Within HSE06 with spin–orbit coupling, MgBeSn2P4 (space group #82) is found to have a undoped Seebeck coefficient (900 K) of -125 μV/K.

Within r2SCAN+U, Ca2CrNbO6 (space group #14) (calculated at 300 K) is found to have a lattice thermal conductivity within one 100 nm grain (a) of 4.9 W/(m K), a lattice thermal conductivity within one 100 nm grain (b) of 4.6 W/(m K) and a lattice thermal conductivity within one 100 nm grain (c) of 5.0 W/(m K).

Sr2Cr2OSe2F2 (space group I4/mmm) was studied in r2SCAN+U and HSE06, where its highest polar longitudinal frequency equals 523 cm-1.

Within r2SCAN, C15 MgCu2 is found to have a rms displacement along one axis at 298 K (Mg) of 0.099 Å and a rms displacement along one axis at 298 K (Cu) of 0.089 Å.

wurtzite BeS was studied in r2SCAN, where its rms displacement along one axis at 0 K (Be) equals 0.065 Å and its rms displacement along one axis at 0 K (S) equals 0.046 Å.

Within r2SCAN, Gd4GeO8 (space group #62) (calculated at 600 K) is found to have a lattice thermal conductivity of 1.6 W/(m K), an isotopically pure lattice thermal conductivity of 1.6 W/(m K), a lattice thermal conductivity in 100 nm grains of 1.5 W/(m K), a lattice thermal diffusivity of 0.58 mm²/s, an isochoric heat capacity of 2.75 MJ/(m³ K) and a heat capacity weighted anharmonic linewidth percent of frequency of 5.1.

X2-Lu2SiO5 (space group #15) (calculated at 600 K) was studied in r2SCAN, where its frequency below which heat is carried (50%) equals 48 cm-1 and its frequency below which heat is carried (90%) equals 195 cm-1.

Holes in CdGeAsP (space group #24) was studied in HSE06 with spin–orbit coupling, where its Seebeck coefficient at 900 K (doping 1e+18 per cm³) equals 630 μV/K, its Seebeck coefficient at 900 K (doping 1e+19 per cm³) equals 435 μV/K, its Seebeck coefficient at 900 K (doping 1e+20 per cm³) equals 254 μV/K and its Seebeck coefficient at 900 K (doping 1e+21 per cm³) equals 116 μV/K.

ZnMnGa4S8 (space group #5) (calculated at 600 K) was studied in r2SCAN, where its lattice thermal conductivity equals 4.9 W/(m K), its isotopically pure lattice thermal conductivity equals 4.9 W/(m K), its lattice thermal conductivity in 100 nm grains equals 2.9 W/(m K), its lattice thermal diffusivity equals 2.6 mm²/s, its isochoric heat capacity equals 1.88 MJ/(m³ K) and its heat capacity weighted anharmonic linewidth percent of frequency equals 2.2.

Within HSE06 with spin–orbit coupling, electrons in ZnScRhO4 (space group Imma) is found to have a Seebeck coefficient at 300 K (doping 1e+18 per cm³) of -423 μV/K, a Seebeck coefficient at 300 K (doping 1e+19 per cm³) of -231 μV/K, a Seebeck coefficient at 300 K (doping 1e+20 per cm³) of -79 μV/K and a Seebeck coefficient at 300 K (doping 1e+21 per cm³) of -50 μV/K.

Ag3SF (space group #146) was studied in r2SCAN with spin–orbit coupling (remark: The undoped crystal's own electrons and holes change the coefficient by 10 μV/K or more up to 10¹⁸ per cm³ at 600 K and up to 10¹⁹ at 900 K, and the second set's often at heavier doping and lower temperature too. Those values, of which some even have their sign reversed, hang on the gap, and on giving electrons and holes the same relaxation time. r2SCAN usually makes a gap too narrow. HSE06 gives these bands a gap of 1.43 eV), where its undoped conductivity over relaxation time (600 K) equals 0.012 ×10¹⁸ per Ω m s and its undoped conductivity over relaxation time (900 K) equals 0.18 ×10¹⁸ per Ω m s.

Within HSE06 with spin–orbit coupling, holes in ordered In0.5Al0.5N (space group #122) is found to have a Seebeck coefficient at 600 K (doping 1e+18 per cm³) of 758 μV/K, a Seebeck coefficient at 600 K (doping 1e+19 per cm³) of 561 μV/K, a Seebeck coefficient at 600 K (doping 1e+20 per cm³) of 368 μV/K and a Seebeck coefficient at 600 K (doping 1e+21 per cm³) of 197 μV/K.